Compound  Case  Method  Remark  Adsorbate binding energy E<sub>b</sub> (more negative = stronger binding) [eV]
Hf(NEt2)4 adsorbed on Si(100)-(2×1), with one H on each dimer atom  coverage 0.42 per nm², intact  RPBE-D3//r²SCAN+rVV10  not checked against measurements  -0.76
Ga(tBu)3 adsorbed on α-cristobalite SiO2(101) with 4.9 single silanols per nm²  associative (non-dissociative) adsorption at 0.61 nm⁻²  HSE06-D3//r²SCAN+rVV10  the same calculation in r2SCAN+rVV10 missed its lab check  -1.19
HCOOH/hydroxylated α-Al<sub>2</sub>O<sub>3</sub>(0001), bridging OH density 15.3 nm⁻²  associative (non-dissociative) adsorption at 0.73 nm⁻²  ωB97M-V//r²SCAN+rVV10  not checked against measurements  -0.94
W(NtBu)2(NMe2)2 adsorbed on chlorinated monoclinic HfO2(-111), with 2.3 terminal Cl and 6.9 bridging Cl per nm²  associative (non-dissociative) adsorption at 0.57 nm⁻²  rev-vdW-DF2//r²SCAN+rVV10  not checked against measurements  -0.74